First-principles data

Compound & Space group & Case & Method & Remark & Result \\
\hline
free-standing Hf$_{0.5}$Zr$_{0.5}$O$_2$ slab (parent phase: polar orthorhombic Pca21, orientation: (111), cation layers: 6) & - & polar axis c, Hf and Zr in alternate planes, with 1 × (OH⁻ added on the positive face and H⁺ added on the negative face), doped with 2 Gd for Hf and 1 O vacancy per 45 Å² cell, dopants in the middle layers & PBEsol on r2SCAN+rVV10 geometries & not checked against measurements; the doped film is only metastable; sensitive to the arrangement of H; its sign can depend on which middle layer the dopants took & change on doping in the vacuum-level step (polarization's positive face minus polarization's negative face) 0.35 eV \\
beta-Si3N4 & P63/m & Hf on Si's site next to a vacancy of N, charge +3, on the N site with 3 Si at 1.73 Å, atom: Hf with 6 N at 1.98 to 2.94 Å, part of the defect & PBEsol ΔSCF on r2SCAN geometries & such values missed their lab check, which had only other elements; the frozen core may make Hf's shifts 10 to 20% too large & core-level Hf 4f binding-energy shift (relative to Hf on Si's site at charge 0) 2.76 eV \\
hexagonal La$_2$O$_3$ & No. 164 & C dopant on a La site, net spin moment: 0 μB for charge +1, 1 μB for charge 0 & DD-r2SCAN & one charge is never the lowest (negative U); such values missed their lab check & relaxation energy (charge +1, from the geometry of charge 0) 1.14 eV; Huang Rhys factor (charge +1, from the geometry of charge 0) 38; effective phonon energy (charge +1, along the +1/0 configuration coordinate) 25 meV; effective phonon energy (charge 0, along the +1/0 configuration coordinate) 25 meV \\
Si & - & Au on a lattice site next to Bi on a lattice site, charge +1, spin 3/2, about C3v symmetry, nucleus: Si with 3 Si at 2.34 Å and 1 Au at 2.41 Å, 2.41 Å from the atom with the most spin, mean of 3 alike & PBEsol on HSE06 geometries & the ground state is unsure; not a gapped ground state in this method; the isotropic part lacks core polarization & isotropic ²⁹Si hyperfine coupling a -17.5 MHz; axial ²⁹Si hyperfine coupling b (A∥ = a + 2b) -8.17 MHz \\
wurtzite GaN with Zn on 16.7% of the cation sites and Ti on 16.7% of the cation sites & - & (0001) film at +2% biaxial strain, one quasi-random Ga32Zn8Ti8N48 cell, lowest unconstrained path found for polarization reversal in 48 formula units & DFT-r2SCAN & not checked against measurements & switching barrier 84.5 meV per formula unit \\
Ca-Ge co-doped wurtzite AlN with 4.17% Ca and 4.17% Ge on the cation sites & - & fully relaxed, one Al$_{44}$Ca$_2$Ge$_2$N$_{48}$ SQS, lowest unconstrained polarization switching pathway found for 48 f.u. & DFT (LDA) & not checked against measurements & switching barrier 88.5 meV per formula unit \\
trigonal W$_2$C & No. 162 & Cl at a vacancy trap on the W sublattice, 3 W and 5 C around the Cl atom, C of the host moved out of lattice position & DFT-r2SCAN & - & Bader charge of Cl -0.65 e; Bader volume of Cl 14.8 Å³ \\
hydroxylated monoclinic HfO2(-111), with 2.3 terminal OH and 2.3 bridging OH per nm², then modified (added HCl: 0.8 per nm²) & - & recoil ejection of H2O from the surface, kick along the outward normal to the group H2O as a whole, which has 1 O-Hf bond to the surface and whose O lies 0.59 Å below the highest atom, 1.31 nm² cell at 0 K & DFT-r2SCAN & on a coarse k-mesh that may miss the band edges & calculated band gap of the slab (before the kick) 4.60 eV \\
AlN & - & Y dopant on an Al site next to a H interstitial, charge -1, atom: N with 3 Al at 1.82 to 1.88 Å and 1 Y at 2.18 Å, 2.2 Å from the defect & PBEsol ΔSCF on r2SCAN geometries & such values missed their lab check & core-level N 1s binding-energy shift (relative to the perfect crystal) -1.27 eV \\
reaction of WO$_2$Cl$_2$ with PH$_3$ to form WO$_2$(PH$_2$)Cl and HCl in the gas phase & - & - & transition-state theory with Eckart tunneling on ωB97M-V//ωB97X-D3(BJ) & this method missed its lab check on rates & log10 of the rate constant in cm³ molecule⁻¹ s⁻¹ (100 °C, high-pressure limit) -30.8; log10 of the rate constant in cm³ molecule⁻¹ s⁻¹ (200 °C, high-pressure limit) -27.1; log10 of the rate constant in cm³ molecule⁻¹ s⁻¹ (300 °C, high-pressure limit) -24.6; log10 of the rate constant in cm³ molecule⁻¹ s⁻¹ (400 °C, high-pressure limit) -22.8 \\
ZrSiO4 & I41/amd & P on Si's site, charge -2, spin 1/2, about C1 symmetry, nucleus: P with 3 O at 1.65 to 1.83 Å and 1 Si at 2.45 Å, part of the defect and with the most spin & PBEsol on HSE06 geometries & this charge is never the stable one; the isotropic part lacks core polarization; in a test radical the isotropic part was over 25% off the all-electron value & isotropic ³¹P hyperfine coupling a 1520 MHz; axial ³¹P hyperfine coupling b (A∥ = a + 2b) 156 MHz \\
Ru diffusion along the Cu(111)/Si-terminated 3C-SiC(111) coincidence interface & - & 13:9 surface unit cells, twist angle 13.9°, in-plane strain in SiC of -1.4% and -1.4% & DFT-PBEsol & the same calculation in r2SCAN missed its lab check; an idealized interface; may depend on the cell's width & energy of the pair of substitutional Ru and a vacancy on Cu sites above the most stable state of Ru there 1.04 eV \\